DFT results

Task: estimate the r²SCAN+rVV10 result for ScTe₃Y [#13].
Answer: mass per unit volume 5.31 g cm⁻³, energy relative to the most stable decomposition products 3 meV per atom and cohesive energy of the solid 4.77 eV per atom

Task: estimate the revTPSS result for Al₂Co₂Ge₂Mn₂Sr [#99].
Answer: mass per unit volume 6.39 g cm⁻³ and electronic DOS g(EF) 0.40 per eV per atom

Task: estimate the r²SCAN+rVV10 result for AuO₅PbY [#19] (spin-unpolarized).
Answer: mass per unit volume 8.20 g cm⁻³ and cohesive energy of the solid 4.85 eV per atom

Q: What does r²SCAN+rVV10 give for BiIn₂O₆Y [#26]?
A: The mass per unit volume is 7.86 g cm⁻³, the energy relative to the most stable decomposition products is 29 meV per atom and the cohesive energy of the solid is 5.18 eV per atom.

Task: estimate the DFT-r2SCAN result for V3In2Sn5 [P-1].
Answer: mass per unit volume 7.40 g cm⁻³, energy relative to the most stable decomposition products 32 meV per atom, cohesive energy of the solid 3.57 eV per atom and electronic DOS g(EF) 0.41 per eV per atom

Task: estimate the DFT-r2SCAN result for Hf₃RhTa [#107].
Answer: mass per unit volume 14.16 g cm⁻³, energy relative to the most stable decomposition products 85 meV per atom, cohesive energy of the solid 6.80 eV per atom and electronic DOS g(EF) 1.26 per eV per atom

Q: What does DFT-r2SCAN give for ZrRe4B5 [Cmcm]?
A: The mass per unit volume is 14.03 g cm⁻³, the cohesive energy of the solid is 6.88 eV per atom and the electronic DOS g(EF) is 0.401 per eV per atom.

Q: What does DFT-r2SCAN give for VMn4FeC2 [P-1]?
A: The mass per unit volume is 6.97 g cm⁻³, the energy relative to the most stable decomposition products is 188 meV per atom, the cohesive energy of the solid is 4.70 eV per atom and the electronic DOS g(EF) is 0.56 per eV per atom.

Task: estimate the r²SCAN+rVV10 result for As₂SeSn₄ [#129].
Answer: mass per unit volume 6.58 g cm⁻³, cohesive energy of the solid 3.39 eV per atom and electronic DOS g(EF) 0.326 per eV per atom

Task: estimate the r²SCAN+rVV10 result for Bi₂CMg₅ [#12].
Answer: mass per unit volume 4.80 g cm⁻³, energy relative to the most stable decomposition products 86 meV per atom, cohesive energy of the solid 2.84 eV per atom and electronic DOS g(EF) 0.00 per eV per atom

Q: What does r²SCAN+U+rVV10 give for CoWO3(SeO4) [Pmn21]?
A: The mass per unit volume is 5.63 g cm⁻³.

Task: estimate the DFT-r2SCAN result for AlLu₂N₅W [#14] (spin-unpolarized).
Answer: mass per unit volume 8.11 g cm⁻³ and cohesive energy of the solid 6.29 eV per atom

Q: What does r²SCAN+rVV10 give for BiO₆SnY [#150]?
A: The mass per unit volume is 7.07 g cm⁻³, the energy relative to the most stable decomposition products is 50 meV per atom and the cohesive energy of the solid is 5.18 eV per atom.

Q: What does r²SCAN+U give for NdCuO3 [R-3c]?
A: The mass per unit volume is 7.58 g cm⁻³ and the energy relative to the most stable decomposition products is 38 meV per atom.

Experiment gives CdSiAs2 (I-42d) a density of 5.117 g/cm³ (chalcopyrite, X-ray).
Task: estimate the DFT-r2SCAN result for chalcopyrite cadmium silicon arsenide.
Answer: mass per unit volume 5.04 g cm⁻³, energy relative to the most stable decomposition products -48 meV per atom and cohesive energy of the solid 3.07 eV per atom

Q: What does r²SCAN+U give for MnFeSbO6 [P21/c]?
A: The mass per unit volume is 5.75 g cm⁻³ and the energy relative to the most stable decomposition products is 28 meV per atom.